crystal & case & functional & remark & (0/-2) charge transition level above the a-InGaZn$_4$O$_7$ VBM [eV] \\
\hline
interstitial O atom in the vicinity of the a-Al$_2$O$_3$/a-InGaZn$_4$O$_7$ interface & d = 0.1 Å from interface 1 into a-Al$_2$O$_3$, bonding: 2 O (q = +2), 2 Al + 3 Zn (q = -2) & TASK & one site in one model; the glass itself may hold the carrier; includes a wider rearrangement of the stack; the defect moves or rebonds away from this site; not converged with the cell's size; the same calculation in HSE06 missed its lab check & 0.20 \\